Calculated properties

1. a-InGaO (In:Ga = 1:5), In atom (with a share of the trapped electrons; neighbours O at 2.10, 2.19, 2.23 and 2.28 Å; nearest metal Ga at 2.62 Å; 4.56 Å from the defect) at interstitial H (charge -1; as a hydroxyl; nearest metals Ga at 2.5 Å, Ga at 2.5 Å, Ga at 2.6 Å, Ga at 2.6 Å and Ga at 3.0 Å): LAK ΔSCF on r2SCAN geometries (remark: not checked against measurements; a learned potential made the glass; metals trap two of the electrons, and in HSE06 such forms are almost never as stable as charge +1; without the cell's charged background, about 0.2 eV higher per unit of positive charge) In 3d BE shift vs. mean In BE of the defect-free film -0.80 eV
2. a-InGaO (In:Ga = 1:2), In atom (with a share of the trapped electrons; neighbours O at 2.19, 2.20 and 2.46 Å; nearest metal In at 3.01 Å; 2.85 Å from the defect) at interstitial H (charge -1; as a hydroxyl; nearest metals Ga at 2.5 Å, Ga at 2.6 Å, In at 2.9 Å, In at 3.1 Å and Ga at 3.3 Å): HSE06 ΔSCF on r2SCAN geometries (remark: not checked against measurements; a learned potential made the glass; it may ionize in a larger cell; metals trap two of the electrons, and in HSE06 such forms are almost never as stable as charge +1; without the cell's charged background, about 0.2 eV higher per unit of positive charge) In 3d BE shift vs. mean In BE of the defect-free film -0.77 eV
3. amorphous In-Zn oxide (In:Zn = 1:2), In atom (neighbours O at 2.09, 2.17, 2.17, 2.20 and 2.22 Å; nearest metal Zn at 2.93 Å), defect-free, quenched sample 7: LAK ΔSCF on r2SCAN geometries (remark: not checked against measurements; a learned potential made the glass) In 3d BE shift vs. mean In BE of the defect-free film 0.41 eV
4. amorphous In-Ga-Zn oxide (In:Ga:Zn = 2:3:1), In atom (with a share of the trapped electrons; neighbours O at 2.12, 2.15, 2.23 and 2.42 Å; nearest metal In at 2.95 Å; 1.82 Å from the defect) at an O vacancy with one H 3.4 Å away (charge -1; as H on metal; the missing O was bonded to 2 In, 1 Ga and 1 Zn; the metals nearest to the vacant site are In at 1.5 Å, In at 1.8 Å, In at 2.6 Å, In at 2.8 Å and Ga at 3.4 Å): r2SCAN ΔSCF (remark: not checked against measurements; a learned potential made the glass; metals trap two of the electrons, and in HSE06 such forms are almost never as stable as charge +1; without the cell's charged background, about 0.2 eV higher per unit of positive charge) In 3d BE shift vs. mean In BE of the defect-free film 0.21 eV
5. amorphous In-Ga-Zn oxide (In:Ga:Zn = 5:1:3), In atom (with a share of the trapped electrons; neighbours O at 2.13, 2.17, 2.31 and 2.51 Å; nearest metal In at 2.84 Å; 1.59 Å from the defect) at an O vacancy holding one H (charge -1; as H on metal; the missing O was bonded to 2 In and 2 Zn; nearest metals In at 1.6 Å, In at 2.0 Å, Zn at 2.1 Å, Zn at 3.2 Å and Zn at 3.5 Å): r2SCAN ΔSCF (remark: not checked against measurements; a learned potential made the glass; metals trap two of the electrons, and in HSE06 such forms are almost never as stable as charge +1; without the cell's charged background, about 0.2 eV higher per unit of positive charge) In 3d BE shift vs. mean In BE of the defect-free film 0.02 eV
6. bilayer of a-Al₂O₃ on top of a-In₃GaZn₂O₈, In atom (bonded to 4 O at 2.08 to 2.16 Å and 1 N at 2.19 Å; bonded to the added N; 6.4 Å into the amorphous In3GaZn2O8 from the interface) at an O vacancy with added N (charge +1; 7.0 Å into the amorphous In3GaZn2O8 from the interface) in a stack: HSE06 ΔSCF (remark: atoms' shifts narrowly missed their lab check; one small model of the interface; includes a wider rearrangement of the stack) In 3d core-level shift relative to the same atom in the defect-free structure 0.44 eV
7. bixbyite In₂O₃, pair made of In-site Ga and a vacancy on the In sublattice, charge -1, on the In site with 6 O at 2.13 to 2.23 Å, atom: In with 5 O at 2.05 to 2.22 Å, 3.4 Å from the defect: PBEsol ΔSCF on r2SCAN geometries (remark: such values missed their lab check, which had only other elements) In 3d BE shift referenced to the same crystallographic site in the pristine host -0.22 eV, In 3d BE shift referenced to the mean over In sites in the pristine host -0.21 eV
8. amorphous SiO2 on amorphous InGaZnO4, In atom (bonded to 5 O at 2.04 to 2.37 Å; 2.9 Å from the defect's centre; 2.2 Å into the amorphous InGaZnO4 from the interface) at a Ga vacancy with added H (charge 0; 2.8 Å into the amorphous InGaZnO4 from the interface) in a stack: PBEsol ΔSCF on HSE06 geometries (remark: atoms' shifts narrowly missed their lab check; one small model of the interface; includes a wider rearrangement of the stack) In 3d core-level shift relative to the same atom in the defect-free structure 0.64 eV, initial-state In 3d binding energy shift relative to the same atom in the defect-free structure 0.72 eV, final-state component of the In 3d CLS vs. the same atom in the defect-free cell -0.08 eV
9. amorphous In-Ga-Zn-O (In:Ga:Zn = 4:1:1), In atom (neighbours O at 2.11, 2.21, 2.22 and 2.23 Å; H at 1.80 Å; nearest metal In at 3.29 Å; 1.8 Å from the defect) at interstitial H (charge -1; as H on metal; nearest metals In at 1.8 Å, In at 3.1 Å, In at 3.4 Å, In at 3.5 Å and In at 3.5 Å): LAK ΔSCF on r2SCAN geometries (remark: not checked against measurements; a learned potential made the glass; usually not the lowest form at this charge; without the cell's charged background, about 0.2 eV higher per unit of positive charge) In 3d BE shift vs. mean In BE of the defect-free film -0.29 eV
10. amorphous In-Ga-Zn oxide (In:Ga:Zn = 2:1:3), In atom (neighbours O at 2.10, 2.12, 2.20 and 2.28 Å; H at 1.79 Å; nearest metal Ga at 3.15 Å; 1.79 Å from the defect) at an O vacancy holding one H (charge -1; as H on metal; the missing O was bonded to 2 In and 2 Zn; nearest metals Zn at 1.7 Å, In at 1.8 Å, Zn at 2.0 Å, In at 2.4 Å and In at 3.5 Å): LAK ΔSCF on r2SCAN geometries (remark: not checked against measurements; a learned potential made the glass; it may ionize in a larger cell; metals trap two of the electrons, and in HSE06 such forms are almost never as stable as charge +1; without the cell's charged background, about 0.2 eV higher per unit of positive charge) In 3d BE shift vs. mean In BE of the defect-free film -0.14 eV
11. low-density a-InGaZnO₄ (ρ = 4.75 g/cm³), In atom (neighbours O at 2.09, 2.13, 2.18 and 2.24 Å; H at 1.79 Å; nearest metal Ga at 2.99 Å; 1.79 Å from the defect) at an O vacancy holding two H (charge 0; as two H on metals; the missing O was bonded to 2 In, 1 Ga and 1 Zn; nearest metals In at 2.0 Å, Ga at 2.3 Å, Zn at 2.6 Å, In at 2.6 Å and Zn at 3.5 Å): HSE06 ΔSCF on r2SCAN geometries (remark: not checked against measurements; a learned potential made the glass; includes a lasting rearrangement of the glass) In 3d BE shift vs. mean In BE of the defect-free film 0.31 eV
12. bilayer of a-HfO₂ on top of a-In₃GaZn₂O₈, In atom (bonded to 6 O at 2.14 to 2.37 Å; 2.9 Å from the defect's centre; 2.0 Å into the amorphous In3GaZn2O8 from the interface) at an O vacancy with added H (charge +3; 1.1 Å into the amorphous In3GaZn2O8 from the interface) in a stack: HSE06 ΔSCF (remark: atoms' shifts narrowly missed their lab check; one small model of the interface; includes a wider rearrangement of the stack; atoms move off their sites; the passivant doesn't stay bonded at the defect) In 3d core-level shift relative to the same atom in the defect-free structure 0.78 eV
13. amorphous In-Ga-Zn-O (In:Ga:Zn = 3:2:1), In atom (with a share of the trapped electrons; neighbours O at 2.12, 2.24, 2.25, 2.34 and 2.36 Å; nearest metal In at 2.87 Å; 3.97 Å from the defect) at interstitial H (charge -1; as a hydroxyl; nearest metals Ga at 2.3 Å, Zn at 2.6 Å, In at 2.7 Å, Ga at 2.7 Å and Ga at 3.0 Å): LAK ΔSCF on r2SCAN geometries (remark: not checked against measurements; a learned potential made the glass; it may ionize in a larger cell; metals trap two of the electrons, and in HSE06 such forms are almost never as stable as charge +1; without the cell's charged background, about 0.2 eV higher per unit of positive charge) In 3d BE shift vs. mean In BE of the defect-free film -0.57 eV
14. bilayer of a-HfO₂ on top of a-InGa₃Zn₂O₈, In atom (bonded to 5 O at 2.07 to 2.33 Å; 2.9 Å from the defect's centre; 2.2 Å into the amorphous InGa3Zn2O8 from the interface) at a Ga vacancy with added 2 H (charge -1; 2.9 Å into the amorphous InGa3Zn2O8 from the interface) in a stack: HSE06 ΔSCF (remark: atoms' shifts narrowly missed their lab check; one small model of the interface; includes a wider rearrangement of the stack) ΔBE(In 3d) vs. the interior mean of defect-free amorphous InGa₃Zn₂O₈ -0.04 eV
15. a-InGaO (In:Ga = 1:1), In atom (neighbours O at 2.08, 2.12, 2.16, 2.19 and 2.23 Å; nearest metal In at 3.23 Å; 3.54 Å from the defect) at an O vacancy (charge +2; the missing O was bonded to 3 In and 1 Ga; nearest metals In at 2.0 Å, In at 2.1 Å, Ga at 2.3 Å, In at 2.5 Å and Ga at 3.3 Å): r2SCAN ΔSCF (remark: not checked against measurements; a learned potential made the glass; without the cell's charged background, about 0.2 eV higher per unit of positive charge) In 3d BE shift vs. mean In BE of the defect-free film 0.56 eV
16. bilayer of a-HfO₂ on top of a-InGaZnO₄, In atom (bonded to 4 O at 2.03 to 2.12 Å; 3.4 Å from the defect's centre; 5.6 Å into the amorphous InGaZnO4 from the other interface) at an O vacancy (charge +2; 6.3 Å into the amorphous InGaZnO4 from the interface) in a stack: r2SCAN ΔSCF on HSE06 geometries (remark: atoms' shifts narrowly missed their lab check; one small model of the interface; includes a wider rearrangement of the stack; atoms move off their sites) In 3d core-level shift relative to the same atom in the defect-free structure 0.83 eV